DFT results

Ti3Cu in Pm-3n, C_{i}^0 center, 32-atom simulation cell by r2SCAN+rVV10 → density of states within about 0.4 eV of the Fermi energy 1.027 states/eV per atom
SiSTe in P-1, Pb_{Si} center, site fraction 1/12 by DD-PBE0 → theoretical largest Eg near the Fermi energy 1.841 eV, theoretical electronic gap between occupied and empty levels 1.841 eV
IrAsTe in Pca2_1, (010) facet, t_film = 18.5 Å by PBEsol → CBM depth below vacuum 4.5 eV
SrMg7Al5 in Cm, Mg_{Al}^0 center (12-fold site), 26-atom simulation cell by optB86b-vdW → density of states within about 0.4 eV of the Fermi energy 0.392 states/eV per atom
Mg2FeGa3 in P6_3/mmc, (10-10) facet, t_film = 13.5 Å by HSE03 → density of states within about 0.2 eV of the Fermi energy 0.239 states/eV per atom, largest local magnetic moment (spin contribution) 2.871 Bohr magnetons
Hf5AgSn3 in P6_3/mcm, Hf_{Sn}^0 center, 36-atom simulation cell by r²SCAN → avg. 1NN radial relaxation around the defect (+ outward, − inward) 0.022 Å, maximum host-atom displacement Δr_max 0.167 Å
L12 PtNi3, Au_{Ni} center, site fraction 1/24 by r2SCAN+rVV10 → density of states within about 0.4 eV of the Fermi energy 1.108 states/eV per atom, spin polarization near the Fermi level -71.54 %, total magnetic moment per cell 22.4 Bohr magnetons, largest local magnetic moment (spin contribution) 0.925 Bohr magnetons
TlNbOF4 in C2, Ge_{Nb} center, site fraction 1/4 by DD-RSH-CAM → theoretical electronic gap between occupied and empty levels 5.651 eV, total magnetic moment per cell 1 Bohr magnetons, largest local magnetic moment (spin contribution) 0.881 Bohr magnetons
Mg2Si (dimagnesium silicide) in Fm-3m by r²SCAN → lattice parameter a 6.338 Å, crystallographic density Dx 2.001 g cm⁻³, mean NN distance 2.744 Å, minimum distance between any two atoms 2.744 Å [observed: a = 6.39 Å (fluorite, X-ray powder diffraction), density 1.94 g/cm³ (cubic, 298 K)]
Ta5Mo4 in P-3m1, Hf_{Ta} center (site 3 of 3), site fraction 1/20 by r2SCAN+SOC → density of states within about 0.4 eV of the Fermi energy 0.817 states/eV per atom
Ga3TeSeS, Al substituting for Ga (next to 1 Ga, 1 S and 2 Te) in a sheet, 8.33% Al by HISS (remark: doubtful: the k-mesh, or the interpolation on it, may be too coarse) → CBM depth below vacuum 3.4 eV
Cs2KCr3Te6 in C2/m by B3LYP → largest local magnetic moment (spin contribution) 3.318 Bohr magnetons
Ag2GeS3 in Imm2 by BEEF-vdW (remark: doubtful: it includes the strain energy of another functional's geometry) → formation energy from the elements -0.2 eV/atom [observed: Ag2GeS3 (Cmc21): formation enthalpy -198 kJ/mol (298 K, EMF)]
TiV2WN2 in Imm2, (010) facet, t_film = 6.3 Å by PBEsol → work function φ 3.9 eV
ScAgZrS4 in Imma, V_{S}^0 center (next to 1 Ag, 1 Sc and 2 Zr), 28-atom simulation cell by LDA → theoretical largest Eg near the Fermi energy 0.667 eV, theoretical electronic gap between occupied and empty levels 0.667 eV
In2GaP2Sb in I-4m2, (100) facet, t_film = 10.5 Å by r²SCAN → γ_surf 0.6 J m⁻²
Ba2CaRuO6 in I4/m by r²SCAN (remark: not the ground state; doubtful) → density of states within about 0.4 eV of the Fermi energy 0.337 states/eV per atom, spin polarization near the Fermi level 97.28 %, largest local magnetic moment (spin contribution) 1.202 Bohr magnetons
SrBiO3 in C2/c, Sn_{Bi} center (site 2 of 2), site fraction 1/8 by r²SCAN → substitutional energy -1.5 eV
EuFCl in P4/nmm, Br substituting for Cl, 1 in 8 by PBEsol → total magnetic moment per cell 56 Bohr magnetons, largest local magnetic moment (spin contribution) 6.793 Bohr magnetons
NiAuSnSb in P3m1 by PBEsol+DMFT → long-time d-shell moment in the paramagnet (maximum over sites) 0.046 Bohr magnetons, largest instantaneous d-shell moment m_inst 0.949 Bohr magnetons
Mg5Zn2O7 in Immm, Ca substituting for Mg (site 1 of 3), 20% Ca by HSE06 → lattice parameter a 3.031 Å, cell parameter along the b axis 4.365 Å, c-axis length 21.33 Å, mean dopant–neighbour distance over the 6 closest atoms 2.255 Å, ΔV_atom/V_atom 7.022 %
Ti4MoCo3 in P4/mmm, (110) facet, t_film = 4.3 Å by r²SCAN → work function φ 4.3 eV
Sr2ZrPbO6 in P21/c by r2SCAN+rVV10 → theoretical largest Eg near the Fermi energy 2.824 eV, theoretical electronic gap between occupied and empty levels 2.824 eV
Hf3ZrFe4 in P4/mmm by MACE-MPA-0 (machine-learned potential) → Voigt–Reuss–Hill shear modulus 76.51 GPa, Hill Young's modulus EH 195.0 GPa, C11 270.4 GPa, C12 80.32 GPa, C13 80.90 GPa, C33 271.5 GPa